HSE06 run on Y4AsTe3 (space group Cmmm), neutral Te vacancy (site 2 of 2), 32-atom cell, from the pure elements (remark: doubtful: it includes the strain energy of another functional's geometry) finished: E_form = 3.83 eV
r²SCAN run on tetragonal LaRhGa (space group P4/nmm), neutral antisite Rh on the La sublattice, 24-atom cell, from the pure elements finished: E_form = 2.43 eV
HSE06 run on Ca5Si2Bi (space group Fmmm), neutral Ca vacancy (9-fold site), 32-atom cell, from the pure elements (remark: doubtful: it includes the strain energy of another functional's geometry) finished: E_form = 1.63 eV
r²SCAN run on PuCl3 (space group P63/m), neutral Pu vacancy, 24-atom cell, Cl-rich (remark: doubtful: it includes the strain energy of another functional's geometry) finished: E_form = -2.77 eV
optPBE-vdW run on La6RhSn2 (space group P31m), neutral H interstitial, 27-atom cell, from the pure elements (remark: doubtful: it includes the strain energy of another functional's geometry) finished: E_form = -0.79 eV
HSE06 run on trigonal Sr₃Pd₄Bi₂Sb₂ (space group P3̄m1), neutral missing Pd atom (8-fold site), 44-atom cell, from the pure elements (remark: doubtful: it includes the strain energy of another functional's geometry) finished: E_form = 1.05 eV
r²SCAN+SOC run on monoclinic Y₄SiPTe₂ (space group P2/m), neutral missing Y atom (next to 2 P, 1 Si and 3 Te), 32-atom cell, from the pure elements (remark: doubtful: it includes the strain energy of another functional's geometry) finished: E_form = 3.58 eV
PET-MAD-S 1.6 (machine-learned potential) run on triclinic Cd₃Zn₄Te₇ (space group P1), neutral missing Te atom (site 2 of 7), 42-atom cell, from the pure elements finished: E_form = 2.97 eV
MACE-MPA-0+D3(BJ) (machine-learned potential) run on Ga7P4As3 (space group Cm), neutral Ga vacancy (site 6 of 7), 42-atom cell, from the pure elements finished: E_form = 3.05 eV
PBEsol run on tetragonal ordered AlP₀.₅As₀.₅ (space group P4̄m2), neutral antisite As on the P sublattice, 32-atom cell, from the pure elements finished: E_form = 0.28 eV
r²SCAN run on trigonal ZnGa₂SnO₆ (space group P3̄m1), neutral antisite Sn on the Ga sublattice, 40-atom cell, from the pure elements (remark: doubtful) finished: E_form = 2.21 eV
MACE-MPA-0 (machine-learned potential) run on Co3CuN (space group Pm-3m), neutral N vacancy, 35-atom cell, from the pure elements finished: E_form = 0.68 eV
SevenNet-l3i5 (machine-learned potential) run on CsGeO6I (space group P312), neutral F interstitial, 27-atom cell, from the pure elements finished: E_form = -0.32 eV
PBEsol run on Mg3AgIn (space group Pm-3m), neutral Ag vacancy, 30-atom cell, from the pure elements finished: E_form = 0.82 eV
PBEsol run on tetragonal Y₂Pd₄Ga₃Ge (space group P4̄m2), neutral missing Pd atom (site 2 of 3), 30-atom cell, from the pure elements finished: E_form = 1.80 eV
r²SCAN run on orthorhombic Hg₃SSeTe (space group Imm2), neutral antisite Se on the Te sublattice, 30-atom cell, from the pure elements finished: E_form = -0.17 eV
PBEsol run on In7AlSb8 (space group Amm2), neutral Sb vacancy (site 4 of 4), 32-atom cell, from the pure elements finished: E_form = 2.57 eV
r²SCAN run on rhombohedral Ba₂ScBiO₆ (space group R3̄), neutral missing Ba atom, 30-atom cell, from the pure elements (remark: doubtful: it includes the strain energy of another functional's geometry) finished: E_form = 10.04 eV
HSE06 run on rhombohedral Nb₂Cr₃Al (space group R3̄m), neutral missing Nb atom, 24-atom cell, from the pure elements (remark: doubtful: it includes the strain energy of another functional's geometry) finished: E_form = 5.32 eV
optB88-vdW run on rhombohedral BaMo₆Te₈ (space group R3̄), neutral native Te interstitial, 30-atom cell, from the pure elements (remark: doubtful: it includes the strain energy of another functional's geometry) finished: E_form = 2.20 eV
r²SCAN+D3(BJ)-ATM+SOC run on trigonal In₅AlP₄Sb₂ (space group P3m1), neutral antisite Al on the Sb sublattice (site 2 of 2), 36-atom cell, from the pure elements (remark: doubtful: it includes the strain energy of another functional's geometry) finished: E_form = 1.26 eV
LDA run on Ca4Mg3H14 (space group P-62m), neutral H vacancy (12-fold site), 63-atom cell, from the pure elements (remark: doubtful: it includes the strain energy of another functional's geometry) finished: E_form = 1.63 eV
PBEsol run on Ti2PdSi2 (space group C2/m), neutral Ti vacancy (site 1 of 2), 30-atom cell, from the pure elements finished: E_form = 2.79 eV
PBEsol run on orthorhombic MgScPt (space group Pnma), neutral antisite Sc on the Mg sublattice, 24-atom cell, from the pure elements finished: E_form = -0.15 eV
r²SCAN run on trigonal Co₂AlGe₂ (space group P3̄m1), neutral missing Co atom, 30-atom cell, from the pure elements (remark: doubtful: it includes the strain energy of another functional's geometry) finished: E_form = 0.61 eV
HSE06 run on TiTa5Al2C4 (space group P-3m1), neutral C vacancy (next to 3 Ta and 3 Ti), 48-atom cell, from the pure elements (remark: doubtful: it includes the strain energy of another functional's geometry) finished: E_form = 1.95 eV
MACE-MPA-0 (machine-learned potential) run on monoclinic Cd₄SnS₄Se (space group Cm), neutral missing S atom (site 1 of 4), 30-atom cell, from the pure elements finished: E_form = 1.88 eV
LAK run on TiV2Ru (space group F-43m), neutral V-on-Ru antisite, 32-atom cell, from the pure elements (remark: doubtful: it includes the strain energy of another functional's geometry) finished: E_form = 1.30 eV
PET-OMat-S (machine-learned potential) run on cubic Rb₂ReCl₆ (space group Fm3̄m), neutral He in an interstitial position, 36-atom cell, from the pure elements (remark: not the ground state) finished: E_form = 0.19 eV
r²SCAN run on Ru4IrNiAl4 (space group P4mm), neutral Ru vacancy (site 1 of 4), 40-atom cell, from the pure elements (remark: doubtful) finished: E_form = 1.59 eV
PBEsol run on tetragonal In₄AlAs₄Sb (space group I4̄m2), neutral native As interstitial, 30-atom cell, from the pure elements finished: E_form = 2.13 eV
r²SCAN run on rhombohedral SrBiO₃ (space group R3), neutral missing Sr atom (site 1 of 2), 30-atom cell, from the pure elements finished: E_form = 7.71 eV